Simulation summary

crystal & space group & system & functional & remark & result \\
\hline
methylated amorphous SiO2 as a model for SiOCH, with 2.8 Si–CH3 nm⁻² and 1.4 OH nm⁻² & - & HCOOH adsorbed, 1.45 nm² cell & r²SCAN+rVV10 & not checked against measurements; one patch of a glass that a learned potential made; the slab may have a lower form & energy of molecular adsorption, with negative values meaning bound -0.79 eV \\
IGZO & P2/m & W atom occupying an In lattice site next to an In vacancy, Ga and Zn ordered in rows, charge +2, spin 1, on the In site with 6 O at a mean 2.19 Å and the In site with 6 O at a mean 2.19 Å, about C2 symmetry, nucleus: O with 2 Ga at 1.87 to 2.20 Å and 2 Zn at 1.97 Å, 2.94 Å from the atom with the most spin, mean of 2 alike & HSE06 & - & ¹⁷O principal hyperfine coupling constant (smallest in magnitude) 0.40 MHz; principal component of A(¹⁷O) with the second-largest magnitude 0.55 MHz; largest-magnitude principal value of the ¹⁷O hyperfine tensor -6.47 MHz; core-polarization contribution to the ¹⁷O isotropic hyperfine coupling constant 1.84 MHz \\
monoclinic HfO2 & P21/c & interstitial Si & r2SCAN & - & nearest-neighbor Si-O distance (charge state +4) 1.71 Å; nearest-neighbor Si-O distance (charge state +2) 1.68 Å; nearest-neighbor Si-O distance (charge state 0) 1.81 Å \\